{"formula": "thallium indium disulfide-III", "xc": "r2SCAN+rVV10", "mass per unit volume [g/cm^3]": 6.71, "energy above the convex hull of competing phases [meV/atom]": -30, "cohesive energy (E_coh) [eV per atom]": 3.50}
{"formula": "Ta2PdB2", "sg": "No. 127", "xc": "GGA-PBE", "mass per unit volume [g/cm^3]": 13.36, "energy above the convex hull of competing phases [meV/atom]": 171, "cohesive energy (E_coh) [eV per atom]": 7.04, "total DOS at the Fermi energy [per eV per atom]": 0.46}
{"formula": "Sc6NiSbTe", "sg": "No. 174", "xc": "GGA-PBE", "mass per unit volume [g/cm^3]": 4.86, "energy above the convex hull of competing phases [meV/atom]": 8, "cohesive energy (E_coh) [eV per atom]": 4.50, "total DOS at the Fermi energy [per eV per atom]": 1.38}
{"formula": "VFe5Si2", "sg": "No. 123", "xc": "r²SCAN", "net magnetic moment μ [μB/atom]": 0.00}
{"formula": "Li2AgPb", "sg": "No. 216", "xc": "r²SCAN", "occupied Ag d-band center [eV]": -4.94}
{"formula": "MnFe6ZnC", "sg": "No. 119", "xc": "r²SCAN", "computed band-gap energy [eV]": 0.00}
{"formula": "K2CaMgP2", "sg": "Ibam", "xc": "HSEsol", "formation enthalpy [eV per atom]": -0.79}
{"formula": "RbBr5", "sg": "I4/mmm", "xc": "r2SCAN+rVV10", "volume [Å3/atom]": 39.2}
{"formula": "K2CoH7", "sg": "No. 156", "xc": "GGA-PBE", "computed direct band gap [eV]": 2.66}
{"formula": "zinc-blende cobalt monoxide", "experimental value": "CoO (Fm-3m): ordered moment 3.8 μB (for Co, bulk)", "xc": "HSE", "maximum on-site magnetic moment [Bohr magnetons]": 2.46, "magnetisation μ_0M [T]": 0.00, "energetic preference for ferromagnetism over the lowest-lying alternative ordering [meV per magnetic atom]": -89}
{"formula": "RbHfOF3", "sg": "No. 164", "xc": "HSE", "computed direct band gap [eV]": 6.87, "mass per unit volume [g/cm^3]": 6.30, "energy above the convex hull of competing phases [meV/atom]": 168}
{"formula": "CsCu2F6", "sg": "No. 141", "xc": "GGA-PBE", "maximum on-site magnetic moment [Bohr magnetons]": 0.76, "magnetisation μ_0M [T]": 0.00, "abs(P(E_F)) [%]": 0.0}
{"formula": "MnSiB", "sg": "No. 63", "case": "without spin polarization", "xc": "GGA-PBE", "bulk modulus B [GPa]": 227}
{"formula": "Ca4LaC2", "sg": "I4/mmm", "xc": "r²SCAN", "formation enthalpy [eV per atom]": -0.12}
{"formula": "YZrF7", "sg": "No. 63", "xc": "r²SCAN", "volume [Å3/atom]": 17.5}
{"formula": "B1 cadmium(II) oxide", "experimental value": "band gap 0.8 eV (rock-salt, 298 K, indirect)", "xc": "HSE06+D3", "computed band-gap energy [eV]": 0.98}